Compound & Space group & System & Theory & Remark & Result \\
\hline
WRu2 & P63/mmc & - & GGA-PBEsol & - & volume 14.1 Å³ per atom \\
Ca$_2$NI & #194 & +1% equibiaxial strain in (10-10) & r2SCAN meta-GGA & - & volume 23.1 Å³ per atom \\
MnP-type NiSi & - & - & TPSS & doubtful & density of states within about 0.2 eV of the Fermi level 0.245 states/eV per atom \\
Ta$_3$Ir & #223 & - & GGA-PBEsol & - & formation energy -0.47 eV per atom \\
LiPS & #11 & - & r²SCAN+rVV10 & - & formation energy -0.78 eV per atom \\
La$_2$AsTe & #166 & -1% equibiaxial strain in (11-20) & DFT-LDA & - & lowest optical phonon at the zone centre (negative if imaginary) 105.4 cm⁻¹ \\
TiVInC & #187 & - & r2SCAN meta-GGA & - & lattice constant a 3.080 Å; lattice constant c 13.76 Å; density 6.631 g/cm³; mean distance to the nearest neighbour 2.290 Å \\
Ba$_2$PbV$_6$O$_{18}$ & #21 & - & r2SCAN meta-GGA & - & calculated band gap 3.11 eV \\
ordered K$_{1.5}$Na$_{0.5}$S & #115 & - & MGGAC & - & hole mass (harmonic mean over directions) 3.698 m_e \\
Zn$_2$GeSeS$_3$ & #8 & - & GGA-PBEsol & without LO-TO splitting & highest zone-center phonon frequency 375 cm⁻¹ \\
TaV$_2$MoO$_6$ & #146 & P = 2.5 GPa & r2SCAN meta-GGA & doubtful & net magnetic moment 0.30 μB per atom \\
antifluorite K$_2$S & - & - & GGA-PBEsol & - & calculated band gap 2.34 eV \\